DFT results

compound & symmetry & system & theory & result \\
\hline
monoclinic Na$_2$MgTiTe$_4$ & P2/m, no. 10 & - & r2SCAN+SOC & mean density of states in a window of roughly ±0.2 eV centred on E$_F$ 0.169 states/eV per atom \\
D022 VAl$_3$ & I4/mmm, no. 139 & -0.8% uniaxial strain along [100] & TM & mean density of states in a window of roughly ±0.2 eV centred on E$_F$ 0.233 states/eV per atom; Fermi-surface average of v$_F$ 2.013 10⁵ m/s; E$_{strained}$ − E$_{unstrained}$ 0.882 meV per atom; σ$_{uniaxial}$ (tensile > 0) -1.590 GPa \\
tetragonal MgAgCu$_2$ & P4/mmm, no. 123 & on the lattice of MgRhCu2 & DFT (LDA) & mean density of states in a window of roughly ±0.2 eV centred on E$_F$ 0.278 states/eV per atom; Fermi-surface average of v$_F$ 10.31 10⁵ m/s \\
tetragonal ZrMoN & P4/nmm, no. 129 & -0.5% uniaxial strain along [110] & SCAN & mean density of states in a window of roughly ±0.2 eV centred on E$_F$ 0.392 states/eV per atom \\
tetragonal LaRhAsO & P4/nmm, no. 129 & - & vdW-DF-C09 & mean density of states in a window of roughly ±0.2 eV centred on E$_F$ 0.570 states/eV per atom \\
tetragonal TaNbPdNi & P4mm, no. 99 & - & DFT (LDA) & mean density of states in a window of roughly ±0.2 eV centred on E$_F$ 0.654 states/eV per atom; Fermi-surface average of v$_F$ 3.725 10⁵ m/s \\
rhombohedral Ga$_2$TeSe & R$\bar{3}$m, no. 166 & +1.5% shear strain between [11-20] and [1-100] & BEEF-vdW & mean density of states in a window of roughly ±0.2 eV centred on E$_F$ 0.477 states/eV per atom; Fermi-surface average of v$_F$ 8.120 10⁵ m/s; E$_{strained}$ − E$_{unstrained}$ 0.408 meV per atom; stress in shear 0.321 GPa \\
orthorhombic CoRh & Amm2, no. 38 & - & DFT-r2SCAN & mean density of states in a window of roughly ±0.2 eV centred on E$_F$ 0.887 states/eV per atom; spin polarization near E$_F$ -38.77 %; largest local spin magnetic moment μ$_{spin}$ 2.151 Bohr magnetons \\
hexagonal Hf$_4$C$_2$SbP & P$\bar{6}$m2, no. 187 & - & r2SCAN-L & mean density of states in a window of roughly ±0.2 eV centred on E$_F$ 0.472 states/eV per atom \\
SrAg5 & P6/mmm & on the lattice of SrMg5 & DFT-HSE06 & mean density of states in a window of roughly ±0.2 eV centred on E$_F$ 0.418 states/eV per atom \\
MoPt2-type CrNi$_2$ & Immm, no. 71 & - & r2SCAN+rVV10 & mean density of states in a window of roughly ±0.2 eV centred on E$_F$ 0.882 states/eV per atom; Fermi-surface average of v$_F$ 3.005 10⁵ m/s \\
tetragonal PtCuAgZn & P4mm, no. 99 & - & HSE03+SOC & mean density of states in a window of roughly ±0.2 eV centred on E$_F$ 0.237 states/eV per atom; Fermi-surface average of v$_F$ 10.78 10⁵ m/s \\
rhombohedral Ti$_2$AlC & R3m, no. 160 & - & DFT-HSE06 & mean density of states in a window of roughly ±0.2 eV centred on E$_F$ 0.236 states/eV per atom; Fermi-surface average of v$_F$ 5.691 10⁵ m/s \\
HfTiNbPd & P4mm & - & DFT-HSE06 & mean density of states in a window of roughly ±0.2 eV centred on E$_F$ 0.679 states/eV per atom; Fermi-surface average of v$_F$ 4.765 10⁵ m/s \\
CaRhSiN & P4/nmm & - & HISS+SOC & mean density of states in a window of roughly ±0.2 eV centred on E$_F$ 0.115 states/eV per atom \\
MgWPd6 & P4/mmm & - & DFT-HSE06 & mean density of states in a window of roughly ±0.2 eV centred on E$_F$ 0.206 states/eV per atom \\